First-principles data

compound; space group; case; theory; remark; C–P distance for the 3 nearest P atoms among the neighbors of C and of its initial site [Å]; d(C–P) for the 4th closest P atom among the neighbours of C and of its initial site [Å]
cubic indium phosphide; F-43m, no. 216; C at the In position, charge state -1, C relaxed off-center; PBEsol; rough, as its electronic state depends on the k-points; 1.83; 3.21